DFT results

crystal & space group & method & result \\
\hline
La2ScAlO & P4/mmm & DFT-r2SCAN & mean Bader basin volume (La) 25.2 Å³; mean Bader basin volume (Sc) 16.2 Å³; mean Bader basin volume (Al) 35.7 Å³; mean Bader basin volume (O) 12.5 Å³ \\
ordered Rb0.5Na0.5LaBr4 & P2/m & r²SCAN+rVV10 & energy above hull 111 meV/atom; cohesive energy 3.93 eV/atom; density 3.81 g/cm³ \\
CaPtAl9 & P6_3/mmc & DFT-r2SCAN & plasma frequency 4.25 eV; rms Fermi velocity 6.74 ×10⁵ m/s; resistivity times mean free path 19.5 ×10⁻¹⁶ Ω m²; lowest plasma frequency 4.02 eV; highest plasma frequency 4.36 eV; resistivity times mean free path along best axis 18.7 ×10⁻¹⁶ Ω m² \\
Nb2BSb & P6_3/mmc & DFT-r2SCAN & formation energy -0.5 eV/atom \\
C19H17N & P2_1 & r²SCAN+rVV10 & elastic constant (C46) 0.7 GPa \\
NaCu2AmF8 & I422 & DFT-r2SCAN & magnetisation 0.30 T \\
Zr4Fe7Si6 & Im-3m & DFT-r2SCAN & states at the Fermi level per eV per atom of its element (Zr 4d) 0.32; states at the Fermi level per eV per atom of its element (Fe 3d) 0.67; states at the Fermi level per eV per atom of its element (Si 3p) 0.11 \\
NiSbS & P21/c & DFT-r2SCAN & formation energy -0.3 eV/atom \\
SrPd2S3 & P4_12_12 & DFT-r2SCAN & mean electron effective mass 0.85 m_e \\
W2Ni3Ir4 & C2/m & DFT-r2SCAN & states at the Fermi level 0.92 per eV per atom \\
MgFePd14 & P4/mmm & DFT-r2SCAN & nearest neighbours (Fe–Pd) 2.71 Å; nearest neighbours (Pd–Pd) 2.73 Å; nearest neighbours (Mg–Pd) 2.74 Å \\
SrAg4Br8 & R-3m & r²SCAN+rVV10 & volume 30 Å³/atom \\
K2AgCaBr5 & Cmc21 & r²SCAN + SOC & valence spin splitting 6 meV; valence spin splitting coefficient α 0.16 eV Å; conduction spin splitting 0.00 meV \\
Ta2VRu & Fm-3m & r²SCAN + SOC & orbital moments (spins along a, Ta) -0.017 μB; orbital moments (spins along a, V) -0.030 μB \\
BaY2F8 & C2/m & DFT-r2SCAN & distance to the next valence band 0.20 eV \\
C18H22NiO14 & P-1 & r²SCAN+rVV10 & nearest neighbours (H–O) 0.98 Å; nearest neighbours (H–C) 1.08 Å; nearest neighbours (C–O) 1.23 Å; nearest neighbours (C–C) 1.39 Å; nearest neighbours (Ni–O) 2.03 Å \\
Tl3Mn2Cl2F5 & I4/mmm & r²SCAN+U+rVV10 & volume 19 Å³/atom \\
Hf6AlN & R-3 & DFT-r2SCAN & states at the Fermi level per eV per atom of its element (Hf 5d) 0.88; states at the Fermi level per eV per atom of its element (Al 3p) 0.17; states at the Fermi level per eV per atom of its element (N 2p) 0.095 \\
CsH3As4O12 & P1 & DFT-r2SCAN & electrons per atom (filled shells, As 4p) 1.2; band centre from the valence band top (filled shells, As 4p) -5.27 eV; electrons per atom (filled shells, O 2p) 4.9; band centre from the valence band top (filled shells, O 2p) -2.53 eV \\
CsCu2AtCl2 & P2_1/m & r²SCAN+rVV10 & mean electron effective mass 0.36 m_e \\
Sr5PbTe6 & C2/m & r²SCAN+rVV10 & mean Bader basin volume (Sr) 20.6 Å³; mean Bader basin volume (Pb) 28.0 Å³; mean Bader basin volume (Te) 51.5 Å³ \\
Zr2MnFe3 & R-3m & DFT-r2SCAN & bulk modulus 133 GPa \\
La3AsPO & P2_1/m & DFT-HSE06 & calculated band gap 0.0 eV \\
La2IrPd3Al4 & P-4m2 & DFT-r2SCAN & shear modulus 25.7 GPa; Young's modulus 71.6 GPa; Poisson ratio 0.39; density 7.66 g/cm³; hydrostatic bulk modulus 110 GPa; universal anisotropy index 1.3 \\
NbCoSi & P4/nmm & DFT-r2SCAN & colour CIELAB (L*) 77; colour CIELAB (a*) 2; colour CIELAB (b*) 3; colour CIELAB (C*) 3 \\
CaGeVO5 & C2/c & DFT-HSE06 & calculated band gap 2.4 eV \\
NaFeF6 & P42nm & r²SCAN+U & other spins edge below the valence band top 0.25 eV; other spins edge above the conduction band bottom 0.26 eV \\
ordered Zr0.75Ti0.25Mn2 & P3m1 & DFT-r2SCAN & formation energy -0.2 eV/atom \\
Na2AgUSe4 & P2/m & r²SCAN+rVV10 & net magnetic moment 0.0 μB/atom \\
CsFeAsF6 & C2 & DFT-HSE06 & sizes of the largest moments within atomic spheres (Fe) 3.36 μB \\
Fe3NiPt4 & Pmma & DFT-r2SCAN & states at Fermi level with spin-orbit coupling 0.51 per eV per atom; cohesive energy with spin-orbit coupling 5.16 eV/atom \\
RbIn5S8 & C2/m & DFT-r2SCAN & bulk modulus 44 GPa \\